Calculated properties

crystal & symmetry & theory & result \\
\hline
monoclinic Mn5SnCl12 & #12 & r2SCAN+U+rVV10 & spontaneous magnetization 0.14 T \\
tetragonal Li4NbO4 & #87 & r²SCAN & interband part of Im ε(ω) at a photon energy of 0.5 eV 0.00; interband part of Im ε(ω) at a photon energy of 0.75 eV 0.00; interband part of Im ε(ω) at a photon energy of 1 eV 0.00; interband part of Im ε(ω) at a photon energy of 1.25 eV 0.00; interband part of Im ε(ω) at a photon energy of 1.5 eV 0.00; interband part of Im ε(ω) at a photon energy of 2 eV 0.00 \\
tetragonal Ru2TiGa & #123 & r²SCAN & Ru 4d partial density of states at the Fermi level per eV per Ru atom 0.72; Ti 3d partial density of states at the Fermi level per eV per Ti atom 0.56; Ga 4s partial density of states at the Fermi level per eV per Ga atom 0.014; Ga 4p partial density of states at the Fermi level per eV per Ga atom 0.18 \\
Zn2VO(PO4)2 & I4cm & r2SCAN+U & B_0 79 GPa \\
In2Ga & C2/m & r²SCAN & E_form 0.07 eV/atom \\
tetragonal Rb2EuP4O12 & #82 & HSE06 & theoretical band gap E_g 2.89 eV \\
monoclinic SrCaAl & #12 & r²SCAN & magnitude of the Ca quadrupole coupling constant 2.60 MHz; highest zero-field quadrupole resonance frequency of the Ca nuclei 0.535 MHz; electric field gradient V_zz at Al -0.64 ×10²¹ V/m²; aluminum electric field gradient (EFG) asymmetry parameter 0.82; magnitude of the Al quadrupole coupling constant 2.28 MHz; highest zero-field quadrupole resonance frequency of the Al nuclei 0.622 MHz \\
ZrGa3Al2 & Cmmm & r²SCAN & aluminum 3p occupation number per atom 1.9; aluminum 3p band centre (filled states only, Fermi level at zero) -4.71 eV \\
Mn3NiIr12 & P4/mmm & r²SCAN & B_0 292 GPa \\
ScHfGe4 & Amm2 & r²SCAN & electric field gradient V_zz at Sc -0.76 ×10²¹ V/m²; scandium electric field gradient (EFG) asymmetry parameter 0.81; magnitude of the Sc quadrupole coupling constant 4.04 MHz; highest zero-field quadrupole resonance frequency of the Sc nuclei 0.806 MHz; electric field gradient V_zz at Hf -3.29 ×10²¹ V/m²; hafnium electric field gradient (EFG) asymmetry parameter 0.29 \\
trigonal Ti3PoCl7 & #156 & r2SCAN+U+rVV10 & spontaneous magnetization 0.12 T \\
Zr6CBr12 & R-3 & r2SCAN+rVV10 & valence-band separation E_v1 − E_v2 1.42 eV \\